{"formula": "Sr4Ti3O10 in the Ruddlesden-Popper structure with 2 substitutional Sn on the Ti sublattice per 2-formula-unit cell", "case": "lowest-energy config. found, stress = 0, SG P21/c", "xc": "LDA", "remark": "not checked against measurements; the Ruddlesden-Popper cell can't hold tilts that may lower it; functionals give different space groups", "theoretical band gap [eV]": 1.98}
{"formula": "Pca2₁ Hf0.5Zr0.5O2 with Sr on 6.25% and Nb on 12.5% of the cation sites", "case": "fully relaxed, single Hf13Zr13Nb4Sr2O64 SQS", "xc": "HSE06 on r2SCAN+rVV10 geometries", "remark": "not checked against measurements", "theoretical band gap (counting any defect levels) [eV]": 4.54}
{"formula": "Be/Hf co-doped zinc-blende GaN (12.5% Be and 12.5% Hf, as fractions of cation sites)", "case": "fully relaxed, single Ga36Be6Hf6N48 SQS", "xc": "r2SCAN+rVV10", "remark": "the same calculation in HSE06 missed its lab check", "theoretical band gap (counting any defect levels) [eV]": 2.49}
{"formula": "AlN in the flat-layer P6_3/mmc-type hexagonal structure (planarity imposed), with Ca on 8.33% and Ti on 8.33% of cation sites", "case": "film constrained in plane to the (0001) net of the wurtzite phase, equibiaxial strain +3%, alloy modeled by one Al40Ca4Ti4N48 SQS", "xc": "r2SCAN+rVV10", "remark": "the same calculation in HSE06 missed its lab check", "theoretical band gap (counting any defect levels) [eV]": 1.33}
{"formula": "lanthanum-doped ZrO2 in the polar Pca2_1 phase, La on 6.25% of cation sites with compensating V_O on 1.56% of O sites", "case": "Zr30La2O63 SQS supercell, one configuration, matched to the polar phase's (111) plane at +3% biaxial strain, own lowest-energy orientation", "xc": "HSE06 on r2SCAN+rVV10 geometries", "remark": "not checked against measurements", "theoretical band gap (counting any defect levels) [eV]": 5.18}
{"formula": "yttrium-doped HfO2 in the polar Pca2_1 phase, Y on 6.25% of cation sites with compensating V_O on 1.56% of O sites", "case": "Hf30Y2O63 SQS supercell, one configuration, matched to the polar phase's (111) plane at +1% biaxial strain, own lowest-energy orientation", "xc": "HSE06 on r2SCAN+rVV10 geometries", "remark": "not checked against measurements", "theoretical band gap (counting any defect levels) [eV]": 4.98}
{"formula": "wz-AlN:Sr,Sn with 25% Sr and 25% Sn as percentages of all cation sites", "case": "fully relaxed, single Al24Sr12Sn12N48 SQS", "xc": "PBEsol", "remark": "the same calculation in HSE06 missed its lab check", "theoretical band gap (counting any defect levels) [eV]": 0.04}
{"formula": "Ta/Li co-substituted anatase TiO2 with 3 Ta and 1 Li on the Ti sublattice per 16 f.u.", "case": "Pmm2 symmetry, lowest in energy of the configurations tested, relaxed at zero stress", "xc": "PBEsol", "remark": "not checked against measurements", "theoretical band gap [eV]": 2.13}
{"formula": "rock salt-type Al0.75Sc0.25N:Zn,Ti (8.33% Zn, 8.33% Ti, relative to all cations)", "case": "fully relaxed, single Al28Sc12Ti4Zn4N48 SQS", "xc": "PBEsol", "remark": "the same calculation in HSE06 missed its lab check", "theoretical band gap (counting any defect levels) [eV]": 0.12}
{"formula": "a bilayer of ZrSSe (Se-Zr-S from the bottom) on GaSe in AbbA BaC stacking", "case": "sites lettered from the bottom, anions in capitals, strained to a common lattice", "xc": "HSE06 on r2SCAN+rVV10 geometries", "remark": "not checked against measurements", "theoretical band gap [eV]": 1.21}
{"formula": "vacancy-compensated Ba-doped HfO2 (monoclinic, P21/c) with 6.25% Ba on cation sites and 3.12% vacancies on O sites", "case": "Hf30Ba2O62 SQS supercell, one configuration, matched to the polar phase's (111) plane at -2% biaxial strain, own lowest-energy orientation", "xc": "HSE06 on r2SCAN+rVV10 geometries", "remark": "not checked against measurements; the monoclinic phase is strongly distorted", "theoretical band gap (counting any defect levels) [eV]": 5.49}
{"formula": "thulium-doped Hf0.5Zr0.5O2 in the polar Pca2_1 phase, Tm on 12.5% of cation sites with compensating V_O on 3.12% of O sites", "case": "fully relaxed, single Hf14Zr14Tm4O62 SQS", "xc": "LDA", "remark": "not checked against measurements; 4f levels left out", "theoretical band gap (counting any defect levels) [eV]": 3.75}
{"formula": "GaSe-type In2SSe bilayer in AbbA CbbC stacking with the layers facing each other through their Se planes, each layer Se-In-In-S from the interface outward", "case": "sites labeled bottom to top, uppercase for anions and lowercase for cations", "xc": "rev-vdW-DF2 with spin-orbit coupling", "remark": "not checked against measurements", "theoretical band gap [eV]": 1.03}
{"formula": "antipolar orthorhombic (Pbca) Hf0.5Zr0.5O2 doped with 3.12 cat.% Zn, charge-compensated by oxygen vacancies on 1.56% of the O sites", "case": "Zr16Hf15ZnO63 SQS supercell, one configuration, matched to the polar phase's (111) plane at +2% biaxial strain, own lowest-energy orientation", "xc": "HSE06 on r2SCAN+rVV10 geometries", "remark": "not checked against measurements", "theoretical band gap (counting any defect levels) [eV]": 5.22}
{"formula": "AbBcBbA BcCaCcB-stacked bilayer WSi2N4 with parallel layer orientation", "case": "under -4% biaxial strain, stacking listed bottom to top, anions in uppercase", "xc": "HSE06 on r2SCAN+rVV10 geometries", "remark": "not checked against measurements", "theoretical band gap [eV]": 3.46}
{"formula": "GaN in the flat-layer P6_3/mmc-type hexagonal structure (planarity imposed), with Mg on 8.33% and Hf on 8.33% of cation sites", "case": "film constrained in plane to the (0001) net of the wurtzite phase, equibiaxial strain +2%, alloy modeled by one Ga40Mg4Hf4N48 SQS", "xc": "r2SCAN", "remark": "the same calculation in HSE06 missed its lab check", "theoretical band gap (counting any defect levels) [eV]": 1.84}